Simulation summary

SrPt$_{4}$Ag (F$\bar{4}$3m), (100) surface plane, top layer half a layer of Ag, then 2 Pt
functional: r²SCAN
surface energy: 1.40 J/m²

TiCuGe (Pnma), (100) surface plane, top layer Ti, then Cu
functional: r²SCAN
surface energy: 1.99 J/m²

CaY$_{3}$In$_{2}$ (Pmma), (211) surface plane, top layer YIn, then CaY
functional: r²SCAN
surface energy: 0.99 J/m²

Cu$_{7}$Ge (Fm$\bar{3}$m), (110) surface plane, top layer half a layer of Cu, then Cu$_{3}$Ge
functional: r²SCAN
surface energy: 1.56 J/m²

alpha-GdB$_{3}$O$_{6}$, (010) surface plane, top layer 2 B, then 2 O
functional: r²SCAN
surface energy: 0.66 J/m²

NiTi$_{4}$S$_{8}$ (C2/m), (100) surface plane, top layer half a layer of S, then half a layer of Ti, half a layer of Ti, half a layer of S and S
functional: r²SCAN
surface energy: 0.45 J/m²

ZrNb3C4 (R-3m), (01-12) surface, ending in half a plane of C over half a plane of Nb, half a plane of C and ZrNb
functional: r²SCAN
surface energy: 2.74 J/m²

AgHg2AlS4 (I-42m), (100) surface, ending in 2 S over AgHg2Al
functional: r²SCAN
surface energy: 0.39 J/m²

AgSnO5P (110) (C2/c, no. 15), terminated by Ag over O and OP
functional: r²SCAN
surface energy: 0.87 J/m²

triclinic ZnMoO$_{4}$, (001) surface plane, top layer 3 O, then Zn
functional: r²SCAN
surface energy: 0.37 J/m²

NiSi (Pmmn), (001) surface plane, top layer Ni, then Si
functional: r²SCAN
surface energy: 1.67 J/m²

Ag$_{2}$RuO$_{2}$F$_{4}$ (C2/m), (110) surface plane, top layer F, then Ag
functional: r2SCAN+rVV10
surface energy: 0.32 J/m²

Ca$_{3}$Au (Pnma), (001) surface plane, top layer 2 Ca, then Ca
functional: r²SCAN
surface energy: 0.69 J/m²

La2BiCuS5 (Pnma), (101) surface, ending in half a plane of S over S
functional: r²SCAN
surface energy: 0.70 J/m²

Zr$_{2}$Pd$_{3}$Cu (P4mm), (110) surface plane, top layer Zr$_{2}$Pd$_{3}$Cu, then Zr$_{2}$Pd$_{3}$Cu
functional: r²SCAN
surface energy: 1.57 J/m²

InTe$_{2}$Se (P2$_{1}$/m), (100) surface plane, top layer TeSe, then Te
functional: r2SCAN+rVV10
surface energy: 0.35 J/m²

Ni$_{3}$Al$_{7}$ (Im$\bar{3}$m), (100) surface plane, top layer half a layer of Al, then NiAl$_{4}$
functional: r²SCAN
surface energy: 1.71 J/m²

Sr2Au3GaAl4 (P-4m2), (112) surface, ending in AuAl over Sr2AuGaAl2
functional: r²SCAN
surface energy: 0.91 J/m²

Ag$_{2}$VO(P$_{2}$O$_{7}$) (P2$_{1}$/c), (011) surface plane, top layer half a layer of O, then half a layer of O and Ag$_{2}$O
functional: r2SCAN+U
surface energy: 0.54 J/m²

In$_{2}$VO$_{5}$ (Pna2$_{1}$), (100) surface plane, top layer O, then In, O, O and InV
functional: r2SCAN+U
surface energy: 1.20 J/m²

L12 ScRh$_{3}$, (110) surface plane, top layer half a layer of Rh, then ScRh
functional: r²SCAN
surface energy: 2.23 J/m²

Mn$_{3}$Ir (P6$_{3}$/mmc), (10$\bar{1}$1) surface plane, top layer 2 Mn, then MnIr
functional: r²SCAN
surface energy: 2.14 J/m²

LiSm$_{2}$OsO$_{6}$ (P2$_{1}$/c), (001) surface plane, top layer half a layer of Sm$_{2}$O$_{2}$, then 2 O, LiOs, 2 O, Sm$_{2}$O$_{2}$ and 2 O
functional: r²SCAN
surface energy: 1.80 J/m²

Pd8Al21 (I41/a), (101) surface, ending in Al over PdAl2
functional: r²SCAN
surface energy: 1.33 J/m²

CaPdSi (P2$_{1}$/c), (100) surface plane, top layer CaSi, then Pd
functional: r²SCAN
surface energy: 0.81 J/m²

Ti$_{2}$Ge (P$\bar{6}$2m), (10$\bar{1}$0) surface plane, top layer Ti, then Ge, Ti and Ti$_{2}$Ge
functional: r²SCAN
surface energy: 2.28 J/m²

Hf$_{3}$MoC$_{4}$ (R$\bar{3}$m), (01$\bar{1}$8) surface plane, top layer Hf$_{3}$MoC$_{4}$, then Hf$_{3}$MoC$_{4}$
functional: r²SCAN
surface energy: 1.60 J/m²

CuAu-ordered GaAlN$_{2}$ (P$\bar{4}$m2), (112) surface plane, top layer GaAlN$_{2}$, then GaAlN$_{2}$
functional: r²SCAN
surface energy: 2.28 J/m²

EuAuAs (P63/mmc), (0001) surface, ending in half a plane of Eu over AuAs
functional: r²SCAN
surface energy: 0.96 J/m²

α-PbO2-type SnO$_{2}$ (Pbcn), (023) surface plane, top layer SnO$_{2}$, then SnO$_{2}$
functional: r²SCAN
surface energy: 1.82 J/m²

MgNiO$_{2}$ (I4$_{1}$/amd), (101) surface plane, top layer MgO, then NiO
functional: r2SCAN+U
surface energy: 1.78 J/m²

LaCoIn$_{5}$ (P4/mmm), (100) surface plane, top layer half a layer of In, then LaCoIn$_{2}$
functional: r²SCAN
surface energy: 0.93 J/m²